Relaxed structures from a DFT study of an O vacancy near the interface of amorphous HfO2 on monolayer MoS2

They can include metastable forms and reference structures, such as a clean host or a free molecule. Learned potentials proposed many of the starting structures, and made any amorphous part.

A periodic cell (H8Hf46Mo16O95S32, charge +1, net moment 1 μB), relaxed in r2SCAN+rVV10:
197
Lattice="12.6898 0 0 0 10.9897 0 0 0 19.6023" pbc="T T T"
S 1.254 1.456 1.512
S 4.413 1.464 1.516
S 7.585 1.457 1.497
S 10.781 1.467 1.542
S 2.835 4.192 1.532
S 6.005 4.192 1.511
S 9.202 4.181 1.531
S 12.368 4.187 1.514
S 1.266 6.938 1.487
S 10.778 6.921 1.487
S 4.407 6.963 1.518
S 7.597 6.951 1.491
S 2.851 9.714 1.493
S 6.004 9.723 1.53
S 9.18 9.73 1.509
S 12.372 9.705 1.465
Mo 6.01 6.037 3.05
Mo 9.18 6.031 3.049
Mo 12.371 6.03 3.048
Mo 1.263 8.775 3.028
Mo 7.583 8.778 3.044
Mo 10.794 8.77 3.013
Mo 2.834 0.543 3.069
Mo 12.365 0.518 3.062
Mo 6.002 0.551 3.072
Mo 9.166 0.553 3.065
Mo 1.256 3.28 3.086
Mo 4.424 3.287 3.076
Mo 7.593 3.287 3.059
Mo 10.782 3.296 3.093
Mo 2.841 6.031 3.065
Mo 4.423 8.791 3.063
S 1.239 1.433 4.618
S 10.755 1.439 4.633
S 4.419 1.455 4.632
S 7.584 1.466 4.626
S 2.854 4.209 4.638
S 6.018 4.216 4.612
S 9.175 4.214 4.625
S 12.37 4.226 4.63
S 1.265 6.955 4.604
S 4.435 6.955 4.609
S 7.597 6.956 4.596
S 10.768 6.952 4.577
S 2.831 9.689 4.61
S 6.016 9.699 4.623
S 9.196 9.665 4.554
S 12.373 9.66 4.57
H 8.973 10.139 6.66
H 11.389 7.485 6.791
H 8.942 3.412 7.093
O 2.495 2.092 7.22
O 12.021 2.62 7.341
O 12.189 7.569 7.331
O 11.894 10.724 7.262
H 6.281 5.453 7.369
O 9.133 10.785 7.362
Hf 10.686 1.23 7.482
O 6.692 6.316 7.544
O 1.59 4.797 7.593
O 3.639 6.641 7.657
O 5.328 3.897 7.796
O 4.31 9.832 7.815
O 8.904 2.86 7.897
O 1.903 9.826 7.956
Hf 3.103 0.565 8.294
O 5.177 1.12 8.266
Hf 1.013 2.89 8.296
Hf 3.588 4.739 8.253
O 11.033 5.058 8.3
Hf 12.655 9.339 8.365
Hf 0.12 5.879 8.523
O 7.567 8.986 8.5
Hf 6.592 2.619 8.643
Hf 3.247 8.264 8.611
Hf 5.985 10.232 8.83
O 1.299 7.556 9.072
Hf 7.207 7.044 9.236
O 7.5 0.688 9.273
O 1.028 1.156 9.277
O 10.425 0.764 9.41
O 9.127 6.479 9.389
O 10.72 8.872 9.408
Hf 9.111 10.076 9.397
Hf 9.62 4.451 9.528
O 2.98 3.211 9.583
O 7.484 4.444 9.56
O 5.298 8.105 9.565
O 0.585 4.295 9.861
O 3.716 5.551 10.167
O 3.148 0.208 10.309
O 0.442 9.745 10.335
O 12.216 6.578 10.443
O 5.969 2.565 10.528
O 11.107 3.222 10.508
O 3.059 8.333 10.757
O 5.775 10.583 10.775
Hf 10.231 7.375 10.921
O 8.464 8.546 10.875
O 8.534 2.67 11.032
Hf 1.153 0.549 11.147
O 6.511 6.239 11.1
Hf 4.636 6.998 11.247
Hf 0.883 7.996 11.16
Hf 10.293 1.615 11.271
O 10.251 5.358 11.33
O 8.893 10.942 11.341
Hf 7.106 1.066 11.411
Hf 2.988 3.992 11.43
Hf 6.891 4.181 11.548
Hf 12.204 4.693 11.558
Hf 4.02 10.196 11.821
O 1.522 5.392 11.982
O 1.813 2.299 12.089
O 11.658 8.326 12.106
O 12.018 0.787 12.16
O 4.921 4.21 12.296
O 5.198 8.606 12.513
O 2.047 10.258 12.483
Hf 8.257 9.298 12.77
O 9.323 7.395 13.033
O 4.493 0.609 13.071
O 6.863 2.431 13.085
O 8.255 4.669 13.071
O 3.77 6.492 13.078
O 1.537 7.887 13.056
O 7.109 10.874 13.178
O 9.805 1.76 13.299
O 12.294 3.526 13.288
O 12.17 6.117 13.531
O 9.917 9.811 13.63
O 2.796 4.021 13.701
Hf 1.788 6.082 13.944
Hf 11.132 8.003 14.046
Hf 11.164 0.393 14.072
Hf 1.334 2.594 14.096
O 6.091 5.952 14.169
Hf 8.501 2.993 14.301
Hf 4.977 7.686 14.311
Hf 5.873 0.903 14.428
Hf 4.66 4.486 14.404
Hf 8.12 6.299 14.426
O 7.201 8.318 14.41
Hf 1.606 9.505 14.358
O 12.303 9.712 14.416
O 1.765 0.58 14.689
Hf 11.563 4.726 14.95
O 3.498 8.989 14.9
O 4.758 2.523 15.128
O 0.904 4.537 15.235
O 10.197 6.251 15.192
O 12.407 1.713 15.296
O 3.455 5.946 15.412
O 0.914 7.472 15.4
O 10.231 3.276 15.541
O 7.928 4.554 15.539
O 7.512 1.753 15.587
O 5.652 10.307 15.662
O 10.156 0.491 15.79
O 10.414 8.605 16.026
O 2.171 2.634 16.151
O 5.257 7.731 16.341
O 5.327 4.569 16.541
O 7.936 6.951 16.496
Hf 7.018 8.811 16.535
O 1.678 9.753 16.595
Hf 1.213 0.792 16.684
Hf 3.948 9.642 16.842
Hf 11.051 2.001 16.973
O 11.849 5.153 16.957
Hf 4.183 2.497 17.078
Hf 1.197 4.169 17.23
Hf 10.448 6.851 17.238
O 8.106 10.371 17.17
O 3.266 0.602 17.307
Hf 1.133 7.856 17.31
Hf 10.206 10.144 17.349
O 12.053 0.091 17.438
Hf 7.262 5.049 17.353
Hf 3.936 6.056 17.404
Hf 7.644 1.462 17.559
O 0.159 2.546 17.814
O 1.811 6.022 17.751
O 3.197 8.03 17.815
O 5.711 1.569 17.905
O 3.227 4.068 17.956
O 12.024 7.773 18.038
O 7.83 3.349 18.074
O 5.669 9.362 18.113
O 9.676 1.199 18.174
O 9.158 5.609 18.296
O 9.435 8.399 18.343
O 5.756 6.061 18.508
H 5.894 10.022 18.782
H 9.442 4.923 18.919
H 5.913 6.664 19.247
H 9.223 8.293 19.277

A periodic cell (H8Hf46Mo16O95S32, charge +2), relaxed in r2SCAN+rVV10:
197
Lattice="12.6898 0 0 0 10.9897 0 0 0 19.6023" pbc="T T T"
S 1.242 1.426 1.521
S 4.402 1.43 1.526
S 7.574 1.428 1.507
S 10.767 1.438 1.542
S 2.822 4.163 1.54
S 5.992 4.165 1.516
S 9.187 4.156 1.534
S 12.356 4.162 1.521
S 1.254 6.909 1.499
S 4.395 6.931 1.53
S 7.584 6.926 1.501
S 10.766 6.899 1.494
S 2.839 9.681 1.505
S 5.99 9.685 1.538
S 9.163 9.703 1.519
S 12.357 9.677 1.476
Mo 1.25 8.746 3.043
Mo 10.773 8.746 3.027
Mo 2.822 0.51 3.083
Mo 5.993 0.518 3.084
Mo 9.161 0.524 3.075
Mo 12.349 0.496 3.073
Mo 1.241 3.251 3.096
Mo 4.415 3.255 3.087
Mo 7.582 3.258 3.068
Mo 10.772 3.267 3.098
Mo 2.829 6.001 3.08
Mo 6 6.007 3.063
Mo 9.169 6.007 3.058
Mo 12.356 6.003 3.06
Mo 4.411 8.759 3.08
Mo 7.577 8.751 3.061
S 1.225 1.405 4.635
S 4.408 1.424 4.647
S 7.574 1.436 4.639
S 10.746 1.416 4.64
S 6.007 4.185 4.627
S 9.165 4.188 4.634
S 12.354 4.197 4.643
S 1.249 6.926 4.622
S 4.423 6.921 4.629
S 7.587 6.927 4.614
S 10.753 6.925 4.593
S 9.183 9.641 4.575
S 12.356 9.635 4.586
S 2.817 9.658 4.629
S 6.003 9.667 4.642
S 2.84 4.176 4.651
H 8.982 10.139 6.686
H 11.309 7.488 6.892
H 8.964 3.419 7.104
O 2.491 2.09 7.197
O 11.888 10.722 7.246
O 12.031 2.62 7.311
O 12.166 7.576 7.332
H 6.284 5.455 7.392
O 9.134 10.808 7.365
Hf 10.695 1.235 7.514
O 6.702 6.323 7.533
O 1.596 4.807 7.58
O 3.639 6.654 7.645
O 5.331 3.909 7.788
O 4.314 9.845 7.804
O 8.919 2.857 7.899
O 1.905 9.837 7.941
Hf 3.106 0.575 8.29
O 5.182 1.131 8.257
Hf 1.017 2.898 8.285
Hf 3.593 4.753 8.256
O 11.034 5.066 8.287
Hf 12.656 9.347 8.365
Hf 0.123 5.885 8.523
O 7.573 8.997 8.494
Hf 6.594 2.627 8.646
Hf 3.248 8.277 8.604
Hf 5.988 10.241 8.829
O 1.298 7.571 9.056
Hf 7.213 7.054 9.233
O 7.504 0.698 9.273
O 1.025 1.165 9.265
O 10.446 0.758 9.427
O 9.133 6.491 9.386
O 10.722 8.878 9.403
Hf 9.113 10.082 9.408
Hf 9.625 4.463 9.527
O 2.979 3.216 9.569
O 7.49 4.453 9.552
O 5.302 8.117 9.556
O 0.584 4.302 9.847
O 3.723 5.555 10.164
O 3.147 0.216 10.301
O 0.442 9.756 10.328
O 12.223 6.585 10.441
O 5.969 2.576 10.526
O 11.11 3.228 10.498
O 3.06 8.34 10.746
O 5.776 10.594 10.771
Hf 10.236 7.382 10.924
O 8.469 8.556 10.875
O 8.537 2.682 11.031
Hf 1.151 0.56 11.14
O 6.514 6.249 11.093
Hf 4.638 7.011 11.24
Hf 0.887 8.008 11.154
Hf 10.296 1.63 11.279
O 10.257 5.364 11.325
O 8.898 10.953 11.345
Hf 7.108 1.076 11.41
Hf 3 3.99 11.427
Hf 6.897 4.193 11.545
Hf 12.21 4.697 11.554
Hf 4.021 10.208 11.816
O 1.531 5.385 11.975
O 1.817 2.306 12.08
O 11.664 8.337 12.103
O 12.021 0.796 12.163
O 4.93 4.217 12.294
O 5.193 8.615 12.509
O 2.046 10.265 12.472
Hf 8.266 9.31 12.77
O 9.332 7.404 13.033
O 1.541 7.89 13.047
O 4.492 0.628 13.06
O 6.867 2.443 13.082
O 8.258 4.684 13.071
O 3.776 6.495 13.071
O 7.11 10.882 13.173
O 9.806 1.769 13.301
O 12.296 3.525 13.282
O 12.172 6.115 13.513
O 9.921 9.816 13.645
O 2.806 4.021 13.695
Hf 1.792 6.083 13.932
Hf 11.148 8.008 14.045
Hf 11.167 0.402 14.072
Hf 1.341 2.597 14.088
O 6.097 5.961 14.174
Hf 8.506 3.009 14.296
Hf 4.978 7.69 14.303
Hf 1.608 9.513 14.345
Hf 5.873 0.917 14.416
Hf 4.667 4.492 14.398
Hf 8.129 6.314 14.427
O 7.202 8.331 14.404
O 12.309 9.724 14.412
O 1.773 0.586 14.684
Hf 11.568 4.73 14.939
O 3.495 8.986 14.892
O 4.766 2.534 15.134
O 0.909 4.539 15.224
O 10.21 6.264 15.194
O 12.414 1.718 15.298
O 3.459 5.951 15.406
O 0.895 7.469 15.386
O 10.235 3.283 15.536
O 7.943 4.571 15.543
O 7.513 1.77 15.579
O 5.647 10.321 15.65
O 10.155 0.508 15.792
O 10.46 8.613 16.043
O 2.182 2.635 16.146
O 5.256 7.747 16.343
O 5.335 4.581 16.548
O 7.935 6.98 16.501
Hf 7.008 8.837 16.514
O 1.679 9.755 16.587
Hf 1.218 0.795 16.679
Hf 3.94 9.642 16.829
Hf 11.062 2.018 16.97
O 11.855 5.133 16.955
Hf 4.19 2.492 17.081
Hf 1.204 4.168 17.217
Hf 10.475 6.855 17.242
O 8.105 10.379 17.189
O 3.268 0.604 17.314
Hf 7.262 5.073 17.346
Hf 1.143 7.851 17.293
Hf 10.208 10.16 17.341
O 12.054 0.098 17.444
Hf 3.941 6.055 17.395
Hf 7.658 1.488 17.543
O 1.823 6.017 17.743
O 0.175 2.545 17.821
O 3.2 8.032 17.817
O 5.724 1.557 17.915
O 3.238 4.062 17.962
O 7.814 3.373 18.091
O 12.062 7.724 18.072
O 5.66 9.405 18.111
O 9.68 1.231 18.177
O 9.166 5.625 18.298
O 9.496 8.412 18.363
O 5.756 6.089 18.517
H 5.886 10.185 18.636
H 9.457 4.895 18.863
H 5.923 6.781 19.169
H 9.196 8.283 19.267

A periodic cell (H8Hf46Mo16O95S32), relaxed in r2SCAN+rVV10:
197
Lattice="12.6898 0 0 0 10.9897 0 0 0 19.6023" pbc="T T T"
S 7.53 1.426 1.323
S 1.247 1.421 1.493
S 4.407 1.435 1.506
S 9.19 4.137 1.515
S 12.342 4.137 1.506
S 2.82 4.159 1.518
S 6.009 4.157 1.502
S 1.254 6.894 1.481
S 4.4 6.936 1.502
S 7.601 6.937 1.473
S 10.769 6.874 1.464
S 2.85 9.678 1.48
S 6.013 9.702 1.518
S 9.209 9.738 1.52
S 12.384 9.656 1.462
S 10.746 1.391 1.563
Mo 7.582 3.155 3.04
Mo 6.015 6.027 3.033
Mo 9.166 6.011 3.038
Mo 12.351 5.982 3.043
Mo 1.27 8.732 3.025
Mo 10.835 8.701 3.013
Mo 7.6 8.759 3.031
Mo 2.821 0.507 3.058
Mo 12.4 0.455 3.058
Mo 6.056 0.57 3.052
Mo 8.976 0.634 3.054
Mo 1.241 3.243 3.078
Mo 10.767 3.244 3.089
Mo 4.413 3.261 3.061
Mo 2.838 5.996 3.055
Mo 4.416 8.766 3.051
S 9.209 9.689 4.522
S 1.238 1.402 4.621
S 4.42 1.427 4.611
S 10.719 1.369 4.625
S 2.847 4.176 4.629
S 6.026 4.18 4.585
S 9.149 4.167 4.615
S 12.348 4.175 4.627
S 1.258 6.907 4.599
S 4.436 6.926 4.599
S 7.596 6.943 4.587
S 10.755 6.901 4.59
S 12.389 9.616 4.574
S 2.837 9.655 4.606
S 6.025 9.684 4.606
S 7.515 1.465 4.758
H 8.967 10.141 6.632
H 11.437 7.489 6.751
H 8.927 3.407 7.083
O 2.5 2.103 7.237
O 12.208 7.576 7.334
O 11.924 10.738 7.275
Hf 10.688 1.228 7.432
O 12.017 2.628 7.371
H 6.286 5.465 7.351
O 9.158 10.751 7.362
O 1.594 4.8 7.602
O 6.688 6.325 7.552
O 3.643 6.646 7.665
O 5.331 3.902 7.805
O 4.315 9.836 7.826
O 8.905 2.88 7.906
O 1.913 9.828 7.974
Hf 3.109 0.571 8.302
O 5.176 1.127 8.281
Hf 1.014 2.894 8.308
Hf 3.592 4.744 8.255
O 11.044 5.066 8.31
Hf 12.663 9.344 8.373
Hf 0.127 5.888 8.525
O 7.567 8.987 8.508
Hf 6.6 2.622 8.634
Hf 3.255 8.267 8.623
Hf 5.991 10.239 8.833
O 1.31 7.556 9.087
Hf 7.21 7.045 9.242
O 7.504 0.691 9.267
O 1.043 1.161 9.289
O 10.414 0.782 9.386
O 9.133 6.484 9.389
O 10.731 8.88 9.415
Hf 9.119 10.083 9.386
Hf 9.623 4.453 9.524
O 2.99 3.223 9.595
O 7.486 4.458 9.566
O 5.302 8.108 9.575
O 0.601 4.303 9.877
O 3.718 5.567 10.171
O 3.16 0.216 10.32
O 0.455 9.748 10.347
O 12.215 6.584 10.444
O 5.981 2.57 10.528
O 11.114 3.232 10.511
O 3.066 8.341 10.772
O 5.786 10.588 10.781
Hf 10.233 7.383 10.923
O 8.469 8.552 10.878
O 8.541 2.677 11.025
O 6.519 6.246 11.112
Hf 1.164 0.555 11.158
Hf 0.888 7.993 11.169
Hf 10.297 1.617 11.253
O 10.252 5.365 11.335
Hf 4.644 7.005 11.26
O 8.896 10.949 11.336
Hf 7.113 1.073 11.413
Hf 2.981 4.014 11.433
Hf 6.896 4.185 11.551
Hf 12.203 4.705 11.56
Hf 4.032 10.206 11.832
O 1.52 5.428 11.986
O 1.816 2.313 12.096
O 11.661 8.331 12.108
O 12.022 0.798 12.152
O 4.92 4.223 12.294
O 5.214 8.617 12.519
O 2.063 10.276 12.498
Hf 8.258 9.305 12.771
O 9.324 7.403 13.035
O 4.513 0.612 13.084
O 6.872 2.435 13.09
O 8.257 4.67 13.078
O 3.774 6.51 13.091
O 1.54 7.908 13.067
O 7.122 10.885 13.187
O 9.809 1.774 13.291
O 12.3 3.548 13.294
O 12.172 6.138 13.545
O 9.923 9.824 13.618
O 2.79 4.047 13.702
Hf 1.788 6.103 13.956
Hf 11.128 8.019 14.05
Hf 11.166 0.409 14.066
Hf 1.334 2.613 14.102
O 6.091 5.967 14.169
Hf 8.5 2.988 14.322
Hf 4.986 7.707 14.324
Hf 5.891 0.913 14.448
Hf 4.657 4.508 14.404
Hf 8.121 6.304 14.426
O 7.209 8.326 14.42
Hf 1.611 9.522 14.371
O 12.305 9.725 14.417
O 1.767 0.6 14.693
O 3.504 9.008 14.912
Hf 11.563 4.746 14.959
O 4.757 2.54 15.113
O 0.903 4.561 15.245
O 10.191 6.261 15.196
O 12.408 1.731 15.29
O 3.451 5.963 15.421
O 0.923 7.496 15.413
O 10.235 3.292 15.544
O 7.922 4.56 15.539
O 7.518 1.757 15.617
O 5.661 10.305 15.669
O 10.168 0.499 15.784
O 10.388 8.619 16.013
O 2.166 2.659 16.151
O 5.266 7.735 16.347
O 5.32 4.58 16.534
O 7.945 6.95 16.497
Hf 7.035 8.815 16.558
O 1.679 9.775 16.601
Hf 1.214 0.815 16.687
Hf 3.959 9.669 16.856
Hf 11.048 2.011 16.974
O 11.848 5.188 16.962
Hf 4.176 2.535 17.065
O 8.115 10.392 17.145
Hf 1.192 4.197 17.239
Hf 10.425 6.872 17.243
O 3.266 0.625 17.298
Hf 1.125 7.885 17.323
O 12.06 0.107 17.431
Hf 7.266 5.052 17.358
Hf 3.936 6.083 17.413
Hf 10.21 10.157 17.351
Hf 7.629 1.458 17.626
O 0.156 2.568 17.806
O 1.802 6.053 17.759
O 3.197 8.054 17.815
O 5.688 1.61 17.886
O 3.219 4.101 17.953
O 11.995 7.833 18.017
O 7.848 3.354 18.061
O 5.679 9.378 18.11
O 9.687 1.195 18.168
O 9.153 5.616 18.299
O 9.388 8.419 18.329
O 5.76 6.06 18.504
H 5.882 9.873 18.92
H 9.431 4.965 18.966
H 5.913 6.589 19.299
H 9.229 8.377 19.283

A periodic cell (H8Hf46Mo16O95S32, charge +2), relaxed in HSE06+D3(BJ):
197
Lattice="12.6898 0 0 0 10.9897 0 0 0 19.6023" pbc="T T T"
S 1.215 1.387 1.547
S 7.553 1.391 1.543
S 5.969 4.129 1.547
S 1.227 6.872 1.529
S 7.561 6.89 1.54
S 10.74 6.866 1.536
S 2.812 9.643 1.532
S 12.328 9.64 1.514
S 4.379 1.391 1.551
S 10.739 1.401 1.576
S 2.797 4.125 1.561
S 9.162 4.127 1.566
S 12.328 4.128 1.55
S 4.374 6.893 1.556
S 5.967 9.645 1.565
S 9.135 9.66 1.561
Mo 10.748 8.711 3.05
Mo 2.798 0.474 3.087
Mo 5.968 0.48 3.091
Mo 9.136 0.486 3.091
Mo 12.326 0.461 3.085
Mo 1.216 3.214 3.099
Mo 4.389 3.218 3.09
Mo 7.557 3.223 3.079
Mo 10.746 3.232 3.108
Mo 2.804 5.964 3.082
Mo 5.975 5.97 3.075
Mo 9.144 5.972 3.077
Mo 12.332 5.967 3.072
Mo 1.223 8.71 3.053
Mo 4.385 8.721 3.085
Mo 7.549 8.714 3.078
S 1.207 1.372 4.621
S 4.382 1.388 4.629
S 7.546 1.4 4.628
S 10.726 1.383 4.629
S 2.813 4.138 4.629
S 5.977 4.144 4.614
S 9.14 4.149 4.626
S 12.334 4.159 4.629
S 1.228 6.888 4.608
S 4.393 6.884 4.615
S 7.557 6.888 4.611
S 10.733 6.888 4.594
S 2.792 9.623 4.613
S 5.971 9.631 4.63
S 9.154 9.607 4.578
S 12.336 9.602 4.581
H 9.009 10.137 6.687
H 11.343 7.475 6.87
H 8.97 3.406 7.094
O 2.493 2.072 7.205
O 11.892 10.714 7.25
O 12.038 2.608 7.323
O 12.185 7.572 7.325
H 6.301 5.448 7.428
O 9.146 10.798 7.371
Hf 10.705 1.226 7.52
O 1.611 4.801 7.596
O 6.733 6.307 7.553
O 3.64 6.648 7.673
O 5.342 3.913 7.818
O 4.316 9.845 7.823
O 8.935 2.854 7.89
O 1.91 9.833 7.944
Hf 3.104 0.568 8.301
O 5.188 1.126 8.269
Hf 1.028 2.894 8.287
Hf 3.603 4.752 8.284
O 11.04 5.087 8.283
Hf 12.662 9.341 8.366
Hf 0.133 5.885 8.529
O 7.576 9.006 8.512
Hf 3.248 8.28 8.609
Hf 6.599 2.623 8.662
Hf 5.99 10.249 8.84
O 1.295 7.579 9.062
Hf 7.222 7.069 9.24
O 7.508 0.692 9.288
O 1.05 1.168 9.279
O 10.447 0.753 9.433
O 9.13 6.484 9.402
O 10.729 8.869 9.406
Hf 9.124 10.079 9.416
Hf 9.646 4.468 9.521
O 2.971 3.225 9.585
O 7.522 4.407 9.572
O 5.31 8.112 9.56
O 0.557 4.294 9.835
O 3.738 5.535 10.193
O 3.155 0.203 10.314
O 0.445 9.76 10.33
O 5.984 2.565 10.544
O 11.096 3.226 10.515
O 12.247 6.582 10.452
O 3.069 8.329 10.74
O 5.783 10.582 10.781
Hf 10.254 7.377 10.923
O 8.491 8.55 10.887
Hf 1.168 0.554 11.148
O 8.537 2.651 11.077
O 6.515 6.23 11.076
Hf 4.649 7.008 11.24
Hf 0.894 8.019 11.159
Hf 10.299 1.62 11.292
O 10.277 5.367 11.322
Hf 7.116 1.064 11.427
O 8.907 10.94 11.354
Hf 3.028 3.973 11.455
Hf 6.916 4.176 11.558
Hf 12.223 4.691 11.555
Hf 4.034 10.204 11.83
O 1.543 5.342 11.987
O 1.837 2.292 12.098
O 11.672 8.324 12.109
O 12.033 0.794 12.167
O 4.955 4.192 12.317
O 5.182 8.597 12.519
O 2.057 10.248 12.475
Hf 8.287 9.302 12.781
O 9.34 7.401 13.048
O 1.563 7.873 13.043
O 4.519 0.62 13.066
O 6.882 2.425 13.105
O 8.27 4.672 13.088
O 3.792 6.47 13.068
O 7.124 10.866 13.182
O 9.829 1.755 13.314
O 12.312 3.526 13.289
O 12.194 6.117 13.532
O 2.829 4.004 13.71
O 9.938 9.804 13.66
Hf 1.812 6.069 13.931
Hf 11.15 8.001 14.049
Hf 11.192 0.388 14.073
Hf 1.353 2.59 14.096
O 6.113 5.953 14.179
Hf 8.528 2.998 14.306
Hf 4.978 7.667 14.309
Hf 5.894 0.913 14.423
Hf 4.689 4.48 14.406
Hf 8.139 6.305 14.442
O 7.21 8.321 14.408
Hf 1.624 9.491 14.351
O 12.326 9.704 14.406
O 1.77 0.568 14.69
Hf 11.588 4.728 14.942
O 3.52 8.995 14.893
O 4.787 2.523 15.152
O 0.929 4.527 15.225
O 10.229 6.262 15.207
O 12.428 1.712 15.301
O 3.491 5.95 15.401
O 0.959 7.466 15.388
O 10.257 3.279 15.537
O 7.534 1.76 15.59
O 7.961 4.565 15.553
O 5.664 10.327 15.672
O 10.18 0.502 15.79
O 2.192 2.618 16.15
O 10.506 8.597 16.065
O 5.262 7.748 16.344
O 7.935 6.978 16.51
Hf 7.008 8.835 16.513
O 5.356 4.583 16.553
O 1.701 9.744 16.594
Hf 1.233 0.783 16.679
Hf 3.956 9.632 16.834
Hf 11.084 2.008 16.967
O 11.879 5.117 16.951
Hf 4.203 2.471 17.093
Hf 1.223 4.155 17.216
O 8.124 10.359 17.201
O 3.279 0.594 17.323
Hf 10.517 6.849 17.261
Hf 1.181 7.834 17.298
Hf 10.222 10.162 17.338
O 12.069 0.098 17.448
Hf 7.284 5.065 17.357
Hf 3.965 6.039 17.396
Hf 7.673 1.48 17.552
O 1.857 6 17.736
O 0.191 2.538 17.82
O 3.219 8.02 17.825
O 5.742 1.558 17.928
O 3.254 4.046 17.956
O 7.831 3.363 18.093
O 12.115 7.67 18.09
O 5.673 9.391 18.119
O 9.695 1.22 18.169
O 9.187 5.623 18.306
O 9.576 8.42 18.391
O 5.769 6.063 18.532
H 5.899 10.15 18.662
H 9.464 4.908 18.887
H 5.932 6.719 19.214
H 9.298 8.321 19.302
